Calculations on the Mo–O bond-breaking reaction of the MoO3 model cluster MoO2(OH)-OMoO2OH with AcOH in water (pathway with the entering group first bound to the metal, at 1 M etchant with 3 more explicit waters) with ωB97M-V/SMD//B3LYP-D4 (remark: this method missed its lab check; includes the metal's uptake of water; the metal may hold too few waters; forms with a further bridge, which can be much lower, were left out) yield an electronic energy of the third intermediate relative to the separated reactants (with the bond whole and a new group other than water on the metal) of -53.3 kJ/mol, a ΔE_elec of TS4 (Mo–O cleavage) vs. separated reactants of -38.8 kJ mol⁻¹ and a ΔE_elec of the product complex vs. separated reactants of -15.0 kJ mol⁻¹.

With HISS, we obtain for H at an interstitial site in amorphous In-Ga-Zn oxide (In:Ga:Zn = 1:1:4 at. ratio) (sample-averaged value) (remark: a learned potential made the glass; the activation energy is too high, to judge by measurements) a long-range Em from the lowest-energy site in the +1 charge state of 1.47 eV.

Calculations on NO adsorbed on non-crystalline SiO2 after drying, with strained, exposed Si atoms and 1.4 free OH per square nanometre (non-dissociative adsorption, θ = 0.69 nm⁻²) with r2SCAN+rVV10 (remark: this method missed its lab check; one small patch, and a learned potential made the glass; the surface is metastable, as it has a lower form) yield an electronic adsorption energy ΔE_ads, exothermic negative of -0.26 eV.

With HSE06 on r2SCAN+rVV10 geometries, we obtain for an unsupported (100) nanosheet comprising 6 cationic layers of m-ZrO2 (P21/c) (H2O coverage of 3 per 28 Å² on each side) (remark: this method missed its lab check; some molecules are loosely bound and turn easily; sensitive to the arrangement of H; the k-mesh can miss a band edge) an ionization energy from the bulk VBM averaged over both surfaces of 7.33 eV.

With PBEsol on r2SCAN+rVV10 geometries, we obtain for KTaO3 (perovskite) ((001) film at 0% biaxial strain, space group Pm-3m, pseudocubic axes a ≤ b) (remark: not checked against measurements) a mean Z*aa(O) of -3.30 e, a mean oxygen dynamical effective charge along the b axis of -3.30 e and a mean O Born charge Z* parallel to the c axis of -3.30 e.

Calculations on gaseous MoCl3Br⁻ (quartet, anion of: bromotrichloromolybdenum) with PBE0-D3(BJ)//ωB97X-D3(BJ) (remark: the doublet is spin-contaminated, so the true gap may differ much) yield a doublet-state electronic energy with respect to the quartet state of 0.48 eV.

With B2GP-PLYP-D3(BJ)//ωB97X-D3(BJ), we obtain for Al–OH bond cleavage in gas-phase Al(OH) (remark: not checked against measurements) a D_0 of 5.58 eV.

Calculations on a Si vacancy near the interface of SiO2 on the (0001) and (000-1) faces of 4H-SiC (0.7 Å into the 4H-SiC from interface 1, the Si face, (0001), of 4H-SiC against SiO2, at a site bonded to 3 C + 1 O) with TASK (remark: one site in one model; not converged with the cell's size; the same calculation in HSE06 missed its lab check) yield a -2/-3 trap level above the valence band edge of 4H-SiC of 2.47 eV.

With RPBE on rescaled r2SCAN geometries, we obtain for oxygen at an interstitial site in hafnium nitride (HfN) [Fm-3m] (p(O2) = 1 bar, compound formation neglected) (remark: not checked against measurements) a base-10 logarithm of the solid solubility of oxygen at 100 °C in atoms per matrix atom of -2.9, a base-10 logarithm of the solid solubility of oxygen at 400 °C in atoms per matrix atom of -3.9 and a base-10 logarithm of the solid solubility of oxygen at 800 °C in atoms per matrix atom of -4.4.

Calculations on the band of the O-H stretch of hydrogen-bonded OH bonded to two Al (one mode per cell) at the reacting site before the step O-H* + SiMe3Cl → O-SiMe3* + HCl on hydroxylated α-Al2O3(0001), with 15.3 bridging OH per nm² (1.4 nm² cell) with HSE06-D3(BJ) (remark: such values missed their lab check in r2SCAN+rVV10) yield a harmonic frequency ω of 3661 cm^-1.

Calculations on a P atom (bonded to 3 H, and to Ir of the surface) of intact adsorbed PH3 on Ir(111) surface with a 1/4 ML (2×2) oxygen overlayer in fcc hollow sites (coverage = 0.98/nm2) with PBEsol ΔSCF on r2SCAN+rVV10 geometries (remark: its lab check passed, but had no case like this; at best metastable, as a reacted form is lower) yield a P 2p3/2 binding energy (referenced to the Fermi level, calibrated to one measured line) of 130.62 eV.

Calculations on a freestanding 1.36-nm-thick (110)-oriented thin film of molybdenum silicide (MoSi2) [I4/mmm] (thickness of 6 atomic planes) with RPBE on rescaled r2SCAN geometries yield a density of states at the Fermi level of 0.335 states/(eV atom).

Calculations on O at a vacancy trap on the Al sublattice of Sc-Al compound ScAl [Pm-3m] (O with 1 Al and 4 Sc neighbors, incl. Al vacancy formation, μ_O from H2O with H2 as product, μ_Al from pure Al) with RPBE on rescaled r2SCAN geometries (remark: not checked against measurements) yield an E_sol (no ZPE) of -1.09 eV and a ZPE-corrected solution energy (ZPE from r2SCAN) of -1.31 eV.

Calculations on Pt7Cu [Fm-3m] (r2SCAN structure) with LAK + Boltzmann transport with a constant mean free path (remark: not checked against measurements) yield an orbital MR (B ⊥ I, Bλ = 100 T nm, three-axis average) of 4.5 %, an orbital MR (B ⊥ I, Bλ = 1000 T nm, three-axis average) of 66 %, a longitudinal orbital MR (three-axis average, field × mean free path = 100 T nm) of 3.0 % and a longitudinal orbital MR (three-axis average, field × mean free path = 1000 T nm) of 42 %.

With PBEsol on rescaled r2SCAN geometries, we obtain for a freestanding 1.24-nm-thick (111)-oriented thin film of nickel silicide (NiSi2) [Fm-3m] (12 atomic planes, both surfaces ending in Si 0.78 Å above the adjacent Ni plane as cut, ordered F overlayer adsorbed on the upper surface at a coverage of 8 atoms nm⁻²) (remark: not checked against measurements) a surface binding energy per adsorbed F atom with respect to ½ F2 (negative if favourable, not ZPE-corrected) of -3.99 eV.

Calculations on the loss of one H atom from adsorbed CH3CH2CH2CH3 to the Ni(111) surface, leaving CH3CH2CH2CH2* and H* with rev-vdW-DF2 (remark: this method missed its lab check) yield a forward barrier Ea,fwd, referenced to the adsorbed reactant of 0.76 eV and a transition-state energy relative to the gas-phase reactant of 0.30 eV.

Calculations on a Ga atom (bonded to 4 O; 3.85 Å from the defect) at interstitial H (charge -1; as a hydroxyl; nearest metals In at 2.6 Å, Zn at 2.6 Å, Ga at 2.7 Å, Ga at 2.8 Å and In at 3.0 Å) in amorphous InGaZnO4 with LAK on r2SCAN geometries (remark: such values missed their lab check; a learned potential made the glass; metals trap two of the electrons, and in HSE06 such forms are almost never as stable as charge +1; includes a lasting rearrangement of the glass) yield a NQCC C_Q for Ga-71 of 17.7 MHz.

Calculations on an O atom (bonded to 1 In and 2 Ga at 1.85 to 2.11 Å) in a-InGaZnO (In:Ga:Zn = 2:2:1) (sample 4, generated by quenching, no defect introduced) with HSE06 on r2SCAN geometries (remark: such values missed their lab check; a learned potential made the glass) yield a C_Q (e²qQ/h) of ¹⁷O of 3.45 MHz.

With r²SCAN, we obtain for polar orthorhombic (Pca21) ZrO2 with Sr on 3.12% of the cation sites and compensating vacancies on 1.56% of the O sites ((001) film at -2% biaxial strain, one quasi-random Zr31SrO63 cell) (remark: not checked against measurements) a unit-cell edge length a of 5.191 Å, a b of 4.976 Å and a unit-cell edge c of 5.188 Å.

Calculations on H adatom on F-terminated Si(111) (one F per top-layer Si atom) (adsorbate loading of 0.87 per nm²) with r2SCAN+rVV10 (remark: an idealized termination; a bond of the surface opens) yield a deformation energy of the surface of 2.06 eV, an adsorbate-slab interaction energy, excluding deformation energies of -3.06 eV, an Ec^nl contribution to E_ads of -0.04 eV, a ΔZPE_ads of 0.21 eV and a maximum harmonic frequency of the adsorbate of 2128 cm^-1.

With r2SCAN+rVV10//PBE0-D3(BJ), we obtain for the gas-phase reaction WH2Cp2 → WCp2 + H2 (remark: not checked against measurements) a ΔrH(298 K) of 176.0 kJ mol⁻¹.

Calculations on an In atom (bonded to 5 O; 3.81 Å from the defect) at interstitial H (charge -1; as a hydroxyl; nearest metals Zn at 2.5 Å, Zn at 2.6 Å, In at 2.7 Å, In at 2.9 Å and Zn at 2.9 Å) in a-InGaZnO (In:Ga:Zn = 2:1:3) with LAK on r2SCAN geometries (remark: such values missed their lab check, which had only other elements; a learned potential made the glass; it may ionize in a larger cell; metals trap two of the electrons, and in HSE06 such forms are almost never as stable as charge +1) yield a quadrupole coupling constant C_Q of ¹¹⁵In of 180 MHz.

With CCSD(T)//ωB97X-D3(BJ), we obtain for the reaction CCl3I(g) → CCl2I(g) + Cl(g) (remark: not checked against measurements) a D_0 of 2.86 eV.

Calculations on CNH2* → NH2* + C* on Si-terminated PtSi(011) (b < a < c setting) with rev-vdW-DF2 (remark: not checked against measurements; the surface itself rearranges) yield a ΔE_rxn (species adsorbed separately) of 0.23 eV.

With PBEsol ΔSCF on r2SCAN+rVV10 geometries, we obtain for a surface Co atom (bonded to 9 Co, and to P of the adsorbate; 0.1 Å above the adsorbate-free surface's top heavy atom) beside reacted PH3 (split into PH2 (on Co) and H (on Co)) on bare Co(0001) (coverage 1.19 per nm²) (remark: its lab check passed, but had no case like this; other products may be lower; about the mean of a spin-split line) a Co 2p3/2 binding energy shift relative to the substrate peak of -0.07 eV.

With RPBE//rev-vdW-DF2, we obtain for the reaction Ru(Me-amd)2* → Ru(CH3NC(CH3)NCH2)(Me-amd)* + H* on Al-terminated RuAl(100) (Me-amd: N,N'-dimethylacetamidinate) (remark: this method puts whole depositions too far uphill) a ΔE_rxn (species adsorbed separately) of -0.06 eV.

Calculations on CO adlayer on the Si-terminated WSi2(112) surface (tetragonal phase) (surface cell area 1.24 nm²) with rev-vdW-DF2 (remark: not checked against measurements; the surface itself rearranges; at best metastable in rev-vdW-DF2) yield an average adsorption energy per adsorbate at a coverage of 8.0 nm⁻² (negative if bound) of -0.80 eV and an average adsorption energy per adsorbate at a coverage of 12.1 nm⁻² (negative if bound) of -0.59 eV.

Calculations on the reaction CHI(g) + e⁻ → CI⁺(g) + H(g) + 2e⁻ with r2SCAN-D4//ωB97X-D3(BJ) (remark: a ground state's spin is unsure) yield a thermochemical threshold Eth(0 K) of 12.01 eV.

With r2SCAN+rVV10, we obtain for the band of the antisymmetric Si-N stretch of NH bonded to two Si (one mode per cell) at the reacting site before the step N-H* + Hf(NEtMe)4 → N-Hf(NEtMe)3* + HNEtMe on β-Si3N4(0001) with surface densities of 6.0 nm⁻² for NH2 and 6.0 nm⁻² for NH (cell area 1.5 nm²) (remark: such values missed their lab check in r2SCAN+rVV10; less sure, as it couples to atoms that were held) a harmonic frequency ω of 947 cm^-1.

With rev-vdW-DF2//r2SCAN+rVV10, we obtain for MeNH2 adsorbed on Si0.5Ge0.5(100)-(2×1), with one H on each dimer atom (coverage 0.82 per nm², intact) (remark: not checked against measurements; one random arrangement of the alloy) an electronic adsorption energy ΔE_ads, exothermic negative of -0.28 eV.

With transition-state theory on optB88-vdW//r2SCAN+rVV10, we obtain for the reaction MoCl5 → MoCl5* (between the inhibitors) at a full inhibitor layer of ethanol (bound by EtOH → C2H5O* + ½ H2; 6.7 per nm²), less one molecule per cell, on W(110) (clean surface) (1.48 nm² slab cell, gas phase at 10 Pa) (remark: not checked against measurements; each molecule is taken to wait as the bound ion; from a constrained structure, not a true saddle; the adsorbed precursor is ionized, so this holds only at about one per cell; the inhibitors move aside, over an unknown barrier; the reference layer relaxed to a lower form; the top may be a constrained point on the way into the layer; with estimated vibrations) a log10 of the net rate per site in s⁻¹ at 250 °C, for this reaction in the absence of competing ones of 3.7, a log10 of the net rate per site in s⁻¹ at 400 °C, for this reaction in the absence of competing ones of 4.1 and a log10 of the net rate per site in s⁻¹ at 550 °C, for this reaction in the absence of competing ones of 4.0.

Calculations on monoclinic P21/c ZrO2 doped with 6.25% Ge on the cation sites (polar-phase (111) in-plane lattice, ε∥ = +3%, this phase in its lowest-energy epitaxial orientation, single quasirandom Zr30Ge2O64 supercell) with LDA (remark: not checked against measurements) yield a mean static dielectric constant at fixed strain of 21.0, an out-of-plane static permittivity at fixed strain, long axis about 55° and twofold axis about 55° from the film normal, with the normal inside the obtuse monoclinic angle of 20.8, an orientationally averaged ε∞ of 5.41, a lowest principal static dielectric constant at constant strain of 17.3, an intermediate principal clamped static permittivity ε^S of 22.0 and a largest principal static εr at constant strain of 23.9.